GW (G0W0@r²SCAN) gives Mn3MoO6 (space group R-3) a calculated bandgap energy of 0.64 eV. HSE06 gives NiCu4Al2 (space group R-3m) ([11-20] axis strained uniaxially by +0.8%) a calculated bandgap energy of 0.00 eV.